DFT results

Task: estimate the r2SCAN+rVV10 result for the (001) surface of AgHg2AlTe4 (I-42m) (ending in half a plane of Hg over 2 Te).
Answer: calculated surface bandgap Eg 0.54 eV

Q: What does r2SCAN+U give for the (10-14) surface of O3-type CrNaO2 (top layer O, then NaCr)?
A: The calculated surface bandgap Eg is 2.43 eV.

Q: What does r2SCAN+rVV10 give for the (010) surface of Sr2ScGaTe5 (Cmc21) (ending in half a plane of Te over Te)?
A: The calculated surface bandgap Eg is 0.29 eV.

Task: estimate the r2SCAN result for the (100) surface of In3AlP4 (P-43m) (ending in half a plane of In over 2 P).
Answer: calculated surface bandgap Eg 1.56 eV

Q: What does r2SCAN give for the (001) surface of MgBaF4 (Cmcm) (top layer half a layer of F, then BaMgF)?
A: The calculated surface bandgap Eg is 6.80 eV.

Q: What does r2SCAN+rVV10 give for the (110) surface of ZnMgSe2 (Pmn2_1) (top layer ZnMgSe2, then ZnMgSe2)?
A: The calculated surface bandgap Eg is 2.50 eV.

Q: What does r2SCAN give for the (110) surface of GaInN2 (Pmc2_1) (top layer GaInN2, then GaInN2)?
A: The calculated surface bandgap Eg is 0.85 eV.

Q: What does r2SCAN give for the (010) surface of MgSe2 (Pnnm) (top layer Se, then Mg)?
A: The calculated surface bandgap Eg is 1.33 eV.

Q: What does r2SCAN give for the (100) surface of sillimanite-type LiZnSO4F (top layer O, then ZnSO2)?
A: The calculated surface bandgap Eg is 4.60 eV.

Q: What does r2SCAN+U give for the (102) surface of V3BaO8 (P-1) (top layer half a layer of O, then O)?
A: The calculated surface bandgap Eg is 1.02 eV.

Task: estimate the r2SCAN+rVV10 result for the (001) surface of PbCl2-type BaBrCl (top layer Cl, then Ba).
Answer: calculated surface bandgap Eg 5.09 eV

Q: What does r2SCAN give for the (110) surface of beta-Cu2P2O7 (C2/m) (ending in O over O and Cu)?
A: The calculated surface bandgap Eg is 0.95 eV.

Q: What does r2SCAN give for the (010) surface of InBiO4 (P2/c) (top layer 2 O, then In)?
A: The calculated surface bandgap Eg is 0.23 eV.

Q: What does r2SCAN+U give for the (01-12) surface of BaNi3V2O10H2 (R-3m) (top layer H, then half a layer of Ni and O)?
A: The calculated surface bandgap Eg is 2.21 eV.

Q: What does r2SCAN+U give for the (11-1) surface of fergusonite NbCeO4 (top layer O, then Ce)?
A: The calculated surface bandgap Eg is 1.30 eV.

Task: estimate the r2SCAN+rVV10 result for the (101) surface of HgBeTe2 (I-42d) (ending in half a plane of Te over Hg).
Answer: calculated surface bandgap Eg 1.13 eV